DFT results

When the Sn_Ti defect 0.8 Å beneath the Si/Ti-terminated (210) surface of TiSi (lattice parameters b < c < a, Sn relaxed off-site) is calculated with RPBE on rescaled rev-vdW-DF2 geometries (remark: the same calculation in rev-vdW-DF2 missed its lab check on pure metals), the substitution energy referenced to solid α-Sn and solid Ti is 2.23 eV and the segregation energy ΔE_seg referenced to a like site 5.1 Å beneath the surface (negative values favour this site) is -2.31 eV. We ran r2SCAN+rVV10 on rescaled rev-vdW-DF2 geometries on a single Ir_Si defect in the first atomic layer of Ti5Si3(0001) (Si/Ti termination) (remark: the same calculation in rev-vdW-DF2 missed its lab check on pure metals; the slab may have a lower magnetic state) and found that its E_f(Ir_Si) with respect to solid Ir and Si is 0.62 eV. We ran RPBE on rescaled rev-vdW-DF2 geometries on tungsten replacing one silicon atom 0.5 Å beneath the C54-phase TiSi2(131) surface terminated by silicon and titanium (unit cell with a < b < c) (remark: the same calculation in rev-vdW-DF2 missed its lab check on pure metals) and found that its E_f(W_Si) with respect to solid W and Si is 1.18 eV and its segregation energy ΔE_seg referenced to a like site 4.6 Å beneath the surface (negative values favour this site) is -0.78 eV. We ran PBEsol on r2SCAN geometries on substitutional Nb on the Ti site in amorphous TiSi (mean of the per-site values) (remark: not checked against measurements; a learned potential made the glass) and found that its E_sub with μ_Nb and μ_Ti set to the bulk elements is 0.31 eV. We ran RPBE on r2SCAN geometries on substitutional Zn on the Nb site in amorphous Ni60Nb40 (mean of the per-site values) (remark: not checked against measurements; a learned potential made the glass; only 2 sites gave a value) and found that its E_sub with μ_Zn and μ_Nb set to the bulk elements is 0.23 eV. When Ir in place of one Al atom 4.0 Å below the Al-terminated Al3Ti(110) surface (Ir relaxes off the site) is calculated with BEEF-vdW on rescaled rev-vdW-DF2 geometries (remark: the same calculation in rev-vdW-DF2 missed its lab check on pure metals), the E_f(Ir_Al) with respect to solid Ir and Al is 0.35 eV. When Pt in place of one N atom 2.4 Å below the N-terminated ε-TaN(10-11) surface is calculated with rev-vdW-DF2 (remark: this method missed its lab check on pure metals; metastable, as a structure with a displaced host atom lies over 1 eV lower), the energy to substitute Pt for N, with Pt from Pt(s) and N released as gaseous NH3 minus 3/2 H2 is 6.52 eV and the segregation energy ΔE_seg referenced to a like site 4.8 Å beneath the surface (negative values favour this site) is -0.38 eV. We ran rev-vdW-DF2 on F in place of one Ni atom in the top plane of the ferromagnetic Ni(100) surface (F relaxes off the site) (remark: this method missed its lab check on pure metals) and found that its ΔE_sub for μ(F) = E(HF gas) − ½ E(H2 gas) and μ(Ni) = E(FM solid Ni) is -0.09 eV and its segregation energy ΔE_seg referenced to a like site 5.2 Å beneath the surface (negative values favour this site) is -3.06 eV. We ran BEEF-vdW on rescaled rev-vdW-DF2 geometries on a single Mo_Co defect in the first atomic layer of CoSi2(110) (Co/Si termination) (remark: the same calculation in rev-vdW-DF2 missed its lab check on pure metals) and found that its Mo_Co defect formation energy (μ_Mo from solid Mo, μ_Co from ferromagnetic bulk Co) is 1.21 eV. We ran rev-vdW-DF2 on a substitutional Ir impurity at a lattice site 3.0 Å beneath the (10-10) surface of Ru (remark: this method missed its lab check on pure metals) and found that its E_f(Ir_Ru) with respect to solid Ir and Ru is -0.13 eV and its segregation energy ΔE_seg referenced to a like site 4.6 Å beneath the surface (negative values favour this site) is 0.11 eV.